When in-plane Ru diffusion along the coincidence interface between Cu(111) and Si-terminated 3C-SiC(111) (commensurate 13:9 interface supercell, rotated 13.9°, SiC strained -1.4%/-1.4%) is calculated with RPBE (remark: the same calculation in r2SCAN missed its lab check; an idealized interface; may depend on the cell's width), the energy change on segregation from the lowest-energy site in bulk Cu (negative if energetically favourable) is -0.91 eV. When a nearest-neighbor As_Si–Nᵢ pair in 4H-SiC (most favourable atomic arrangement for each defect charge) is calculated with DD-r²SCAN (remark: the pair may not be bound; not checked against measurements), the lowest principal value of the force dipole tensor at defect charge q = +2, Fermi level at the top of the valence band (positive when it dilates the crystal) is 9.1 eV, the intermediate principal double-force moment of the defect (elastic dipole, positive = expansive), charge +2, Fermi level at the top of the valence band is 14.2 eV and the most positive principal value of the elastic dipole tensor for charge state +2, Fermi level pinned at the VBM (positive for an expansive defect) is 32.7 eV. When the post-reactive complex for NiCl₂ + AlI₃ → NiClI + AlClI₂ (ligand exchange, gas phase) (multiplicity = 3) is calculated with ωB97X-V, the Al-Cl internuclear distance for the bond formed in going from reactants to products is 2.20 Å and the Al–Cl Mayer BO (bond made in the reaction) is 0.84. We ran ωB97M-V/SMD//B3LYP-D4 on aqueous scission of the Si-Si bond in Si(OH)-Si by OH⁻ together with N(CH₃)₄⁺ at the corner of a 10-atom silicon cage terminated with H, a cluster model of Si (111) (direct reaction with 1 M pre-associated etchant without forming an adduct, 3 extra explicit solvent waters) (remark: this method missed its lab check) and found that its Gibbs energy change ΔG for forming the prereaction complex from the separated reactants at 25 °C is -25.9 kJ mol⁻¹, its Gibbs energy of activation Δ‡G at 25 °C for step 1 (silicon–oxygen bond formation, silicon–silicon bond cleavage and hydrogen transfer) referenced to the separated reactants is 42.2 kJ mol⁻¹, its ΔG(INT) relative to isolated reactants (bond cleaved, new group on central atom, T = 25 °C) is -6.2 kJ mol⁻¹, its Gibbs free energy of the second transition state (H transfer) relative to the separated reactants at 25 °C is 9.0 kJ mol⁻¹ and its relative Gibbs energy of the post-reaction complex (25 °C, separated reactants as zero) is -95.8 kJ mol⁻¹. When a nearest-neighbor Y_Al–Zn_Al pair in α-Al₂O₃ (charge 0, spin 1/2, about C1 symmetry, nucleus: O with 3 Al at 1.87 to 1.98 Å, with the most spin) is calculated with r²SCAN on HSE06 geometries (remark: in a test radical the isotropic part was over 25% off the all-electron value), the ¹⁷O isotropic hyperfine coupling constant is -81.4 MHz and the anisotropic ¹⁷O hyperfine coupling constant b (A∥ = a + 2b) is -94.2 MHz. We ran r²SCAN+rVV10 on a free-standing (011) slab of polar orthorhombic (Pca21) Hf₀.₅Zr₀.₅O₂ with 16 cation layers (Ps along c, interleaved Hf and Zr atomic layers, nothing adsorbed) (remark: not checked against measurements; it may have no barrier to the lower form; only metastable) and found that its d_13,14 (cation layers numbered from the P+ surface) is 1.716 Å, its d_14,15 (cation layers numbered from the P+ surface) is 1.958 Å and its d_15,16 (cation layers numbered from the P+ surface) is 1.506 Å. We ran LAK on r²SCAN geometries on a Zn atom (bonded to 4 O; 3.76 Å from the defect) at an O vacancy holding one H (charge +1; as H on metal; the missing O was bonded to 4 Zn; nearest metals Zn at 1.6 Å, Zn at 2.0 Å, Zn at 2.1 Å, Zn at 2.9 Å and Zn at 3.5 Å) in amorphous Ga-Zn-O with Ga:Zn = 1:5 (remark: such values missed their lab check; a learned potential made the glass; the sign means little, as η is near 1) and found that its C_Q(⁶⁷Zn) is 23.6 MHz. When the etch step (*N)3SiF + HCl(g) → (*N)2SiClF + *NH (HCl breaking the Si-N back bond) on amorphous Si₃N₄ substrate covered with NH₂ at 4.3 per nm² and NH at 4.3 per nm² (Si site with initial bond lengths Si-F 1.61 Å and Si-N 1.74, 1.74, 1.75 Å, breaking the 1.74 Å bond, 1.16 nm² cell) is calculated with r²SCAN+rVV10 (remark: this method missed its lab check on barriers; a higher saddle may lie on the way; its edge-sharing tetrahedra may be unusually reactive; one patch of a glass that a learned potential made; one site of one small amorphous model; the saddle covers only a later part of the step; the surface is metastable, as it has a lower form), the energy of the transition state with respect to the infinitely separated reactants is 1.21 eV. We ran r²SCAN on a nearest-neighbor N_O–Si_Hf pair in hafnon (HfSiO₄) (most favourable atomic arrangement for each defect charge) (remark: not checked against measurements) and found that its defect relaxation volume for q = 0 is -10.0 Å³. When intact adsorbed BCl3 on clean m-HfO₂(001) (surface concentration Γ = 0.95 nm⁻²) is calculated with r²SCAN on r²SCAN+rVV10 geometries (remark: the surface is metastable, as it has a lower form; at best metastable, as a reacted form is lower; a bond of the surface opens), the adsorbate-induced vacuum level shift relative to the adsorbate-free surface is 0.37 eV. When Cl diffusion along the coherent interface of Ir(111) with Ru(0001) (commensurate 1:1 supercell, rotated 0°, with Ru strained 0.5%/0.5%) is calculated with r²SCAN (remark: this method missed its lab check; an idealized interface; the defect probably lies lower away from the interface), the energy penalty for Cl as an interstitial or interstitialcy relative to its most stable state there is 3.15 eV. We ran ωB97X-D3(BJ) on gas-phase protolytic ligand exchange between RuF₅ and (CH₃)₃CNH₂ forming Ru((CH₃)₃CNH)F₄ and HF and found that its r_Ru–N (new bond in product 1) is 1.75 Å, its Mayer bond order of the new Ru-N bond in the first product is 1.50, its q_Hirshfeld(Ru) in product 1 is 0.84 e, its d(H–F) of the new bond in the second product is 0.93 Å and its Mayer bond order between the newly bonded H and F atoms in the second product is 0.97. We ran r²SCAN on interstitial oxygen in amorphous indium zinc oxide (In:Zn = 1:2) (remark: a learned potential made the glass; not checked against measurements, and a related check on crystals missed) and found that its standard deviation over sites of the (0/-2) transition level above the valence band maximum is 0.17 eV. When an O atom (of a hydroxyl; neighbours In at 2.12 Å (which has 6 O), In at 2.26 Å (6 O); H at 0.976 Å; 0.98 Å from the defect) at interstitial H (charge +1; as a hydroxyl; nearest metals Ga at 2.5 Å, In at 2.6 Å, In at 2.7 Å, In at 2.8 Å and In at 2.8 Å) in a-In–Ga–Zn–O with cation ratio In:Ga:Zn = 3:2:1 is calculated with r²SCAN with half a core hole (remark: such values missed their lab check; a learned potential made the glass), the ΔE_onset (O K-edge XAS, relative to the same atom without the defect) is 1.02 eV and the E_centroid(with defect) − E_centroid(without defect) for the same atom's O K-edge absorption is 1.10 eV. We ran LDA on the 8-formula-unit perovskite SrZrO₃ cell containing 1 Sr in place of Zr and 1 vacant O site (lowest-energy config. found, stress = 0, SG P1, pseudocubic a ≤ b ≤ c) (remark: the same calculation in r2SCAN+rVV10 missed its lab check; the cell is polar, so this may be a frozen ferroelectric's response) and found that its frequency of the soft mode polarized along a is 235 cm-1, its soft-mode frequency along the b axis is 198 cm-1, its ω_soft (E ∥ c) is 215 cm-1, its ratio of the soft-mode dielectric strength to the ionic permittivity along a is 0.07, its fractional soft-mode contribution to ε_ion along b is 0.10 and its proportion of the ionic dielectric response along c arising from the soft phonon is 0.18. When O/Ag(111) with 6.9 O atoms nm⁻² adsorbed on the originally clean surface (lateral cell area of 0.86 nm²) is calculated with r²SCAN+rVV10 (remark: a rebuilt layer, which a real surface needn't reach; this method missed its lab check on level shifts), the φ is 4.99 eV and the shift in work function (ΔΦ) caused by the surface modification is 0.48 eV. When a nearest-neighbor Si_B–V_N pair in hexagonal BN (at the measured lattice, charge +1, spin 1/2, about C2 symmetry, nucleus: B with 3 N at 1.42 to 1.45 Å, 2.48 Å from the atom with the most spin, mean of 2 alike) is calculated with DD-PBE0 on HSE06 geometries, the ¹¹B Fermi contact term A_iso is 7.53 MHz, the ¹¹B anisotropic hyperfine constant b (A∥ = a + 2b) is 1.17 MHz, the e²qQ/h for ¹¹B is 3.83 MHz and the Voronoi spin population of the atom is 0.005 electrons. We ran r²SCAN on Ge replacing Al at a mixed edge–screw threading dislocation with an a+c Burgers vector in hexagonal AlN (P6₃mc) (b = 1/3⟨11-23⟩, line direction [0001], slip plane (1-100), lowest-energy core found, one defect every 10.0 Å along the line) (remark: this method missed its lab check in Si; may not be converged with the cell's size) and found that its defect–dislocation binding energy for q = +1, positive for attraction is 0.53 eV, its defect–dislocation binding energy for q = 0, positive for attraction is 2.67 eV and its defect–dislocation binding energy for q = -1, positive for attraction is 4.06 eV. When the band of the in-plane vibration of H bonded to three Ru (the 2nd highest in wavenumber of 3 such; one mode per cell) at the reacting site after the step SiH2Cl* → SiH2* + Cl* (earlier: SiH2Cl2 dissociates at its bond to Cl) on bare Ru(0001) surface (lateral cell size 1.0 nm²) is calculated with GGA-PBEsol (remark: such values missed their lab check in r2SCAN+rVV10; two H had left the Si atom beforehand, which the equation doesn't show; the product may have lower forms), the harmonic frequency is 878 cm-1. We ran RPBE//rev-vdW-DF2 on AlCl₃ on the Al/Cu-terminated η2-CuAl(001) surface, with a the longest and b the shortest cell axis (remark: the same calculation in rev-vdW-DF2 missed its lab check on binding energies) and found that its harmonic ΔG_ads at 200 °C, 10 Pa is -0.15 eV, its harmonic ΔG_ads at 300 °C, 10 Pa is 0.09 eV and its harmonic ΔG_ads at 400 °C, 10 Pa is 0.34 eV. We ran HSE06-D3(BJ)//r²SCAN+rVV10 on the reaction H2O(g) + CH3* → OH* + CH4(g) (exchange with a surface group; the molecule's H atom bonds to the surface group's C atom, and the rest of the molecule stays on the surface) at a surface Ga atom on H-precovered GaN(0001), reaction site excepted (0.75 ML H coverage, H on an adjacent Ga, 1.05 nm² surface cell) (remark: not checked against measurements) and found that its precursor-state adsorption energy before reaction (negative = bound) is -1.33 eV, its reaction energy after desorption of the gaseous product, relative to the separated reactants is -0.48 eV, its product-complex energy relative to the separated reactants (products adsorbed, not yet desorbed) is -0.87 eV and its E_des (product) is 0.39 eV. When the band of the antisymmetric C-H stretch of CH3 bonded to C (4 modes per cell) at the reacting site before the step ZnEt* → Zn* + Et* (earlier: ZnEt2 dissociates at its bond to Et) on bare Ir(111) (1.0 nm² cell) is calculated with GGA-PBEsol (remark: not checked against measurements), the absolute IR intensity A per cell (E-field perpendicular to the surface) is 13 km/mol. When a Zn atom (bonded to 4 O at 1.92 to 2.10 Å) in a-In–Ga–Zn–O with cation ratio In:Ga:Zn = 1:3:6 (defect-free, melt-quenched sample 8) is calculated with r²SCAN with semicore states (remark: such values missed their lab check; a learned potential made the glass), the C_Q(⁶⁷Zn) is 21.7 MHz. We ran rev-vdW-DF2 on H2 adsorbed on Si-terminated tetragonal WSi2(112) precovered with 9.6 H per nm² (1.24 nm² cell) and found that its Bader charge on the adsorbate (net) is -0.01 e, its ΔΦ (after minus before adsorption) is -0.01 eV and its highest harmonic vibrational frequency of the adsorbate is 4262 cm-1. When Hf on Mg's site in MgO (Fm-3m) (net spin 1 μB at charge +1 and 2 μB at charge 0) is calculated with HSE, the donor level (+/0) above Ev is 6.36 eV and the donor level (+/0) below Ec is 0.18 eV. When a free-standing (101) film of 6 cation layers cut from tetragonal (P42/nmc) ZrO2 (indexed on a 3.6 × 3.6 × 5.2 Å cell, with 2 H2O taken up on each face, doped with 2 Gd for Zr and 1 O vacancy per 45 Å² cell, dopants in the outermost cation layer) is calculated with one-shot HSE06 on r²SCAN+rVV10 orbitals and geometries (remark: the same calculation in r2SCAN+rVV10 missed its lab check), the dopant segregation energy relative to the middle of the slab (negative = favorable) is -0.569 eV per Gd. We ran LC-ωPBE-D3(BJ)/SMD//B3LYP-D4 on the aqueous cleavage of the Al-P bond of Al(OH)2(H2O)-PH2 (a cluster model of AlP) by HF (3 further explicit waters, etchant at 1 mol/L, a path on which the metal first binds the new group) (remark: this method missed its lab check; the change with temperature is unreliable; the metal has fewer neighbors than in many solids, so may react far more easily than its film; the metal may hold too few waters; ωB97M-V's barriers on metals are below measured ones) and found that its log10 of the Eyring rate constant per bond (s⁻¹) at 80 °C and 1 M etchant is 7.3. When rhombohedral GeTe (R3m) (polar rhombohedral phase, resolved shear on (01-1-1) in [10-11], other stresses zero) is calculated with r²SCAN, the volume strain εV under 1.4% applied shear strain is -0.5 %, the volume strain εV under 2.4% applied shear strain is -0.7 %, the volume strain εV under 3% applied shear strain is -0.7 %, the volume strain εV under 3.5% applied shear strain is -0.8 % and the volume strain εV under 3.9% applied shear strain is -0.8 %. When the surface reaction Si₃H₈* → SiH₃SiHSiH₃* + H* over PtSi(011), Si-terminated, axes b < a < c, with a preadsorbed F density of 5.1 per nm² (simulation cell of 1.58 nm² in the surface plane) is calculated with harmonic transition-state theory on RPBE//rev-vdW-DF2 (remark: any barrier to entering the layer is left out), the common logarithm of the reaction probability per surface collision from the gas phase at 300 °C, layer blocking not included is -15.6. When interstitial O near the interfaces of HfO₂ over SiO₂ on Si(001) (0.9 Å into the amorphous HfO2 from interface 2, the first interface of SiO2 with HfO2, bonded to 1 Hf + 1 O + 1 Si at charge 0, bonded to 1 Hf + 2 Si at charge -2, Fermi level at the VBM of Si, against O2 molecules) is calculated with HISS (remark: one site in one model; the defect moves or rebonds away from this site; its depth differs with its charge; not checked against measurements), the defect formation energy in charge state -1 is 0.69 eV. When the point defect Rh_Ge in zinc blende Ge₀.₅Si₀.₅ (F-43m) (modeled as ordered, uncharged defects at 1E20/cm³, 1 unpaired e⁻ each) is calculated with r²SCAN + T-matrix and Boltzmann transport (remark: this method missed its lab check; leaves out scattering by the defect's spin or reorientation; rough, as its electronic state depends on the k-points; the real, disordered material conducts heat much less well), the LTC at 300 K with the defect modelled solely by its mass difference ΔM is 99.7 W m⁻¹ K⁻¹ and the lattice thermal conductivity at 300 K with defect scattering from force-constant changes only is 33.4 W m⁻¹ K⁻¹. When a single layer of SnS-type SiGeSeTe with Si and Se in the upper sublayer and Ge and Te in the lower sublayer (polar initial guess, then relaxed) is calculated with GGA-PBEsol (remark: not checked against measurements; the polarization's branch is taken from another method; another form is lower than the polar one), the 2D in-plane polarization Pin is 366 pC/m and the effective charge per metal atom averaged over the polar displacement is 6.0 e.